First-principles data

crystal  space group  case  method  result
Hg2Zn4S5Se  R3m  +1% biaxial strain in the (0001) plane  HSE06  lowest optical phonon at the zone centre (negative if imaginary) 23.75 cm⁻¹
Hf2PtH2  I4/mmm  -  PBEsol  lowest optical phonon at the zone centre (negative if imaginary) 102.9 cm⁻¹
Sr6Si2N  Fm-3m  -  PET-OMAD-S (machine-learned potential)  lowest optical phonon at the zone centre (negative if imaginary) -50.35 cm⁻¹
SbSeCl  C2/m  under biaxial strain of +1% in the (100) plane  PET-MAD-S 1.6+D3(BJ) (machine-learned potential)  lowest optical phonon at the zone centre (negative if imaginary) 33.91 cm⁻¹
VIrSn  F-43m  -  r²SCAN  lowest optical phonon at the zone centre (negative if imaginary) 197.2 cm⁻¹; mean lattice thermal conductivity at 300 K 14.23 W/(m K); mean lattice thermal conductivity at 300 K with a single isotope of each element 14.41 W/(m K)
Ba2CaPbS4  P2/m  -  PET-OMat-S (machine-learned potential)  lowest optical phonon at the zone centre (negative if imaginary) 42.36 cm⁻¹
LaAlH6  Fm-3m  -  PET-MAD-S 1.6 (machine-learned potential)  lowest optical phonon at the zone centre (negative if imaginary) -179.3 cm⁻¹
Sc2BiO2  I4/mmm  -  SevenNet-0 (machine-learned potential)  lowest optical phonon at the zone centre (negative if imaginary) 47.48 cm⁻¹
PtPdSi4  P4/mmm  -  LDA  lowest optical phonon at the zone centre (negative if imaginary) 85.61 cm⁻¹
HfTa2TiN2  Pm  -  SevenNet-l3i5 (machine-learned potential)  lowest optical phonon at the zone centre (negative if imaginary) 79.24 cm⁻¹
Cd3Pt4Ga  I4/mmm  -  PBEsol  lowest optical phonon at the zone centre (negative if imaginary) 63.71 cm⁻¹
Y2SiMoO8  I-4  -  r²SCAN  lowest optical phonon at the zone centre (negative if imaginary) 91.43 cm⁻¹